We ran DFT (PBEsol) on FeNi6Ge (P4/mmm, No. 123) (uniaxial strain ε = +1.6% along [001]) and found that its energy relative to the unstrained structure is 1.415 meV atom⁻¹ and its uniaxial tensile stress (negative in compression) is 2.742 GPa.
We ran DFT (PBEsol) on cubic perovskite rubidium calcium hydride (+2.4% equibiaxial strain in (001), other strain components zero) and found that its energy relative to the unstrained structure is 3.651 meV atom⁻¹ and its average of the two in-plane principal stresses (tension taken as positive) is 1.427 GPa.
We ran MS0 on AuPbBi (P3m1, No. 156) ((0001) in-plane biaxial strain of +2%) (remark: doubtful) and found that its energy relative to the unstrained structure is 3.130 meV atom⁻¹.
When GaIn3AlN5 (R3m, No. 160) (uniaxial strain ε = -1.5% along [11-20]) is calculated with DFT (PBEsol), the energy relative to the unstrained structure is 1.763 meV atom⁻¹ and the uniaxial tensile stress (negative in compression) is -2.781 GPa.
When NbMo3Se6Te2 (P3m1, No. 156) ((0001) in-plane biaxial strain of +0.8%) is calculated with r2SCAN+D3(BJ), the energy relative to the unstrained structure is 1.626 meV atom⁻¹ and the average of the two in-plane principal stresses (tension taken as positive) is 1.561 GPa.
When CuInBr4 (C2/m, No. 12) ((100) in-plane biaxial strain of +2.4%) is calculated with rev-vdW-DF2, the energy relative to the unstrained structure is 5.834 meV atom⁻¹ and the average of the two in-plane principal stresses (tension taken as positive) is 1.451 GPa.
We ran r2SCAN meta-GGA on In2B2PAs3 (Cm, No. 8) ((010) in-plane biaxial strain of -0.75%) and found that its energy relative to the unstrained structure is 1.395 meV atom⁻¹ and its average of the two in-plane principal stresses (tension taken as positive) is -1.456 GPa.
We ran PET-MAD-S 1.6 (machine-learned potential) on T′-phase lanthanum cuprate (+2.4% [100]/[001] shear strain) and found that its energy relative to the unstrained structure is 1.202 meV atom⁻¹ and its shear stress τ is 1.097 GPa.
We ran PET-OMat-S (machine-learned potential) on Np2Te5 (P4_2/nmc, No. 137) (uniaxial strain ε = +0.5% along [110]) and found that its energy relative to the unstrained structure is 0.096 meV atom⁻¹ and its uniaxial tensile stress (negative in compression) is 0.223 GPa.
We ran MACE-MPA-0 (machine-learned potential) on Fe2Co (P-3m1, No. 164) ((0001) in-plane biaxial strain of +2.4%) and found that its energy relative to the unstrained structure is 17.19 meV atom⁻¹ and its average of the two in-plane principal stresses (tension taken as positive) is 9.435 GPa.
We ran BEEF-vdW on HgZnSe2 (Cm, No. 8) (uniaxial strain ε = +0.75% along [11-20]) and found that its energy relative to the unstrained structure is 0.140 meV atom⁻¹ and its uniaxial tensile stress (negative in compression) is 0.307 GPa.
When La2TaNbO8 (C2, No. 5) ((100) in-plane biaxial strain of -1.6%) is calculated with r2SCAN meta-GGA, the energy relative to the unstrained structure is 4.679 meV atom⁻¹ and the average of the two in-plane principal stresses (tension taken as positive) is -3.276 GPa.
When HfZr5GaSb2 (Amm2) (-1% biaxial strain in the (001) plane) is calculated with PET-OMAD-S (machine-learned potential), the energy relative to the unstrained structure is 2.185 meV atom⁻¹ and the average of the two in-plane principal stresses (tension taken as positive) is -1.697 GPa.
We ran PET-OMat-S (machine-learned potential) on CaCu5-type LaNi5 (P6/mmm) (+3.38% shear strain between [0001] and [11-20]) and found that its energy relative to the unstrained structure is 3.309 meV atom⁻¹ and its shear stress τ is 2.197 GPa.
When Ca4SbBr5 (C2/m, No. 12) (uniaxial strain ε = -1.5% along [010]) is calculated with PET-OMat-S (machine-learned potential), the energy relative to the unstrained structure is 0.941 meV atom⁻¹ and the uniaxial tensile stress (negative in compression) is -0.588 GPa.
We ran HISS on Zn8AlGa (C2/m, No. 12) ((001) in-plane biaxial strain of -1%) (remark: doubtful) and found that its energy relative to the unstrained structure is 1.436 meV atom⁻¹.
When Pd3Si4 (C2/m, No. 12) ((001) in-plane biaxial strain of -1%) is calculated with DFT (PBEsol) (remark: doubtful), the energy relative to the unstrained structure is 1.625 meV atom⁻¹.
We ran PET-OMat-S (machine-learned potential) on FePd4Ni4 (I4/mmm, No. 139) ((110) in-plane biaxial strain of +1.5%) and found that its energy relative to the unstrained structure is 3.111 meV atom⁻¹ and its average of the two in-plane principal stresses (tension taken as positive) is 2.475 GPa.
We ran HSE06 hybrid DFT on tetramanganese nitride (Pm-3m, No. 221) (+1.6% uniaxial deformation along [111], cell otherwise fixed) (remark: doubtful) and found that its energy relative to the unstrained structure is 2.319 meV atom⁻¹ and its uniaxial tensile stress (negative in compression) is 3.221 GPa.
We ran GFN1-xTB (tight binding) on Al2GaP2As (I4mm, No. 107) (+1.5% equibiaxial strain in (110), other strain components zero) and found that its energy relative to the unstrained structure is 5.049 meV atom⁻¹ and its average of the two in-plane principal stresses (tension taken as positive) is 2.860 GPa.
We ran Stillinger-Weber (force field) on Zn6STe5 (P3m1) (+3% biaxial strain in the (10-10) plane, other dimensions held) and found that its energy relative to the unstrained structure is 20.44 meV atom⁻¹ and its average of the two in-plane principal stresses (tension taken as positive) is 3.890 GPa.
We ran PET-MAD-S 1.6 (machine-learned potential) on NaSrSb (P63/mmc) (+0.5% uniaxial strain along [1-100]) and found that its energy relative to the unstrained structure is 0.046 meV atom⁻¹ and its uniaxial tensile stress (negative in compression) is 0.054 GPa.
When CsRbLi2Br4 (Imm2) (+3.6% shear strain between [100] and [010]) is calculated with r2SCAN meta-GGA, the energy relative to the unstrained structure is 0.740 meV atom⁻¹ and the shear stress τ is 0.203 GPa.
We ran DFT (PBEsol) on Rb2K2CdBi2 (R-3m, No. 166) ((10-10) in-plane biaxial strain of +1%) and found that its energy relative to the unstrained structure is 0.603 meV atom⁻¹ and its average of the two in-plane principal stresses (tension taken as positive) is 0.238 GPa.
We ran r2SCAN meta-GGA on Hf4WN4 (I4/m) (+1.2% biaxial strain in the (100) plane) (remark: doubtful) and found that its energy relative to the unstrained structure is 5.557 meV atom⁻¹.
When 4H-ZnS (P63mc) (+2% uniaxial strain along [0001], other dimensions held) is calculated with Stillinger-Weber (force field), the energy relative to the unstrained structure is 2.469 meV atom⁻¹ and the uniaxial tensile stress (negative in compression) is 1.967 GPa.
We ran PBEsol+D3 on orthorhombic silicon disulfide (Ibam, No. 72) (-4.5% equibiaxial strain in (010), other strain components zero) (remark: doubtful: it relaxed to a cell whose proportions differ from the given one's by over 8%) and found that its energy relative to the unstrained structure is 25.26 meV atom⁻¹ and its average of the two in-plane principal stresses (tension taken as positive) is -3.917 GPa.
When SrIn2SnO6 (R-3, No. 148) ((0001) in-plane biaxial strain of -0.5%) is calculated with r2SCAN meta-GGA, the energy relative to the unstrained structure is 0.853 meV atom⁻¹ and the average of the two in-plane principal stresses (tension taken as positive) is -1.526 GPa.
When Mg2Pd6B (Fm-3m, No. 225) (uniaxial strain ε = +3% along [110]) is calculated with SevenNet-l3i5 (machine-learned potential), the energy relative to the unstrained structure is 3.415 meV atom⁻¹ and the uniaxial tensile stress (negative in compression) is 2.351 GPa.
When Ag5SbS4 (C2/m, No. 12) (uniaxial strain ε = -1% along [100]) is calculated with r2SCAN meta-GGA, the energy relative to the unstrained structure is 0.429 meV atom⁻¹ and the uniaxial tensile stress (negative in compression) is -0.691 GPa.
When stannite Cu2HgGeS4 (I-42m) (-2% biaxial strain in the (100) plane) is calculated with DFT (PBEsol), the energy relative to the unstrained structure is 4.041 meV atom⁻¹ and the average of the two in-plane principal stresses (tension taken as positive) is -1.594 GPa.
We ran DFT (PBEsol) on HgZn4S2Se3 (R3m, No. 160) ((10-10) in-plane biaxial strain of -1.6%) and found that its energy relative to the unstrained structure is 4.143 meV atom⁻¹ and its average of the two in-plane principal stresses (tension taken as positive) is -1.785 GPa.